At the ωB97M-V//r²SCAN+rVV10 level, the reaction In* + 3 F* + 2 CH3OH(g) → In vacancy + InF(OCH3)2(g) + 2 HF(g) at a top In atom (originally bonded to 3 O and 3 F) on fluorinated (111) surface of cubic bixbyite In2O3, 3.4 F atoms/nm² (1.78 nm² surface cell) (remark: r2SCAN+rVV10 missed its lab check on which materials etch) shows a ΔE_overall per atom removed of 7.32 eV.
At the ωB97M-V//r²SCAN+rVV10 level, the reaction Sn* + 4 F* + 4 NH3(g) → Sn vacancy + Sn(NH2)4(g) + 4 HF(g) at a top Sn atom (originally bonded to 5 O and 1 F) on fluorinated rutile SnO2(110), with 9.3 F per nm² (1.29 nm² cell) (remark: r2SCAN+rVV10 missed its lab check on which materials etch; sensitive to the slab's thickness) shows a ΔE_overall per atom removed of 8.02 eV.
At the r²SCAN+rVV10 level, the etch reaction CrF3(s) + 2 Hacac(g) → CrF(acac)2(g) + 2 HF(g) of bulk CrF3 in R-3c shows a ΔE_overall per atom removed of 2.11 eV.
According to HSE06-D3(BJ)//r²SCAN+rVV10, the reaction Li* + F* + PEt3(g) → Li vacancy + LiF(PEt3)(g) at a top Li atom (originally bonded to 5 F) on LiF(100) (1.18 nm² cell) (remark: not checked against measurements) has a ΔE_overall per atom removed of 3.37 eV.